DFT results

Task: estimate the r²SCAN+rVV10 result for the reaction Zr(py)2* + 4 F* → Zr vacancy + ZrF4(py)2(g) (py = pyridine) at a top Zr atom (originally bonded to 6 F) on (100)-oriented β-ZrF₄ surface (A = 1.54 nm² per surface cell) (remark: not checked against measurements; a state may be metastable).
Answer: E_des(etch product) 4.25 eV